DFT results

| Compound | Case | Method | Remark | Result |
|---|---|---|---|---|
| CH<sub>3</sub>C(CH<sub>2</sub>)CH<sub>2</sub>* decomposition to tmm* and H* over Cu(111) | tmm: trimethylenemethane | harmonic transition-state theory on RPBE//rev-vdW-DF2 | - | 200 °C forward rate constant, log10(k/s⁻¹) 0.7; 300 °C forward rate constant, log10(k/s⁻¹) 2.7; 400 °C forward rate constant, log10(k/s⁻¹) 4.2; log10 of the reverse reaction rate per site in s⁻¹ at unit coverages and 300 °C 7.4 |
| wurtzite-type AlN(0001) layer contacted on both sides by grounded MoSi<sub>2</sub>(110) electrodes | 8 cation planes thick, tetragonal MoSi2 strained to fit the film, abrupt single-domain model, polarized from bottom to top, with one N moved from the film's outermost layer into the electrode at the bottom interface, one per 75 Å², neutral cell, planes counted from the interface that the polarization points away from | r²SCAN+rVV10 | not checked against measurements; an electrode reconstructed | defect-induced band shift in cation layer 1 with respect to the Fermi level -0.31 eV; defect-induced band shift in cation layer 2 with respect to the Fermi level -0.26 eV; defect-induced band shift in cation layer 3 with respect to the Fermi level -0.21 eV; defect-induced band shift in cation layer 4 with respect to the Fermi level -0.16 eV; defect-induced band shift in cation layer 5 with respect to the Fermi level -0.12 eV; defect-induced band shift in cation layer 6 with respect to the Fermi level -0.07 eV |